Zr4Pd2O [No. 227] was studied in DFT-PBEsol (remark: doubtful), where its electronic density of states near the Fermi level (within about 0.4 eV) equals 0.970 states/eV per atom.